At the r2SCAN+SOC level, C11H11N3O6S (Cc) shows a valence spin splitting of 0.00 meV and a conduction spin splitting of 0.00 meV.
At the r2SCAN level, Ti2Ru3Si (Cmmm) shows a field gradient Vzz (Si) of -0.83 ×10²¹ V/m² and a field gradient's asymmetry (Si) of 0.42.